DFT results

## monoclinic zirconia, vanadium at the Zr position, charge -2, spin 3/2, about C1 symmetry, nucleus: O with 2 Zr at 1.97 to 2.09 Å and 1 V at 2.05 Å, 2.05 Å from the atom with the most spin
DFT-HSE06 results
isotropic ¹⁷O hyperfine coupling a: 3.13 MHz
axial ¹⁷O hyperfine coupling b (A∥ = a + 2b): -0.67 MHz
quadrupole coupling eQVzz/h of ¹⁷O: 0.34 MHz
field-gradient asymmetry η: 0.69
net spin on the atom (in its Voronoi cell): 0.038 electrons
net s spin on the atom (in its PAW sphere): -0.001 electrons

## monoclinic HfO2 (P21/c), F on O's site next to Ti on Hf's site, charge -1, spin 1, on the O site with 3 Hf at a mean 2.08 Å, about C1 symmetry, nucleus: O with 2 Hf at 1.98 to 2.06 Å and 1 Ti at 2.13 Å, 2.13 Å from the atom with the most spin
PBEsol on HSE06 geometries results
isotropic ¹⁷O hyperfine coupling a: 2.64 MHz
axial ¹⁷O hyperfine coupling b (A∥ = a + 2b): -0.62 MHz
net spin on the atom (in its Voronoi cell): 0.019 electrons

## sapphire (alumina), complex of Ca at the Al position and Si at the Al position, charge -1, spin 1/2, about C1 symmetry, nucleus: O with 3 Al at 1.80 to 1.94 Å, 2.36 Å from the atom with the most spin
PBEsol on HSE06 geometries results
remark: this charge is never the stable one
isotropic ¹⁷O hyperfine coupling a: -102 MHz
axial ¹⁷O hyperfine coupling b (A∥ = a + 2b): -10.8 MHz
quadrupole coupling eQVzz/h of ¹⁷O: 2.00 MHz
net spin on the atom (in its Voronoi cell): 0.086 electrons

## HZO (HfZrO4) (No. 7), complex of Si at the Hf position and W at the Hf position, polar orthorhombic phase, Hf and Zr in alternate (001) planes, charge -1, spin 3/2, about C1 symmetry, nucleus: O with 2 Zr at 2.00 to 2.14 Å and 1 W at 2.06 Å, 2.06 Å from the atom with the most spin
DD-PBE0 on HSE06 geometries results
isotropic ¹⁷O hyperfine coupling a: -3.58 MHz
axial ¹⁷O hyperfine coupling b (A∥ = a + 2b): 1.86 MHz
net spin on the atom (in its Voronoi cell): 0.104 electrons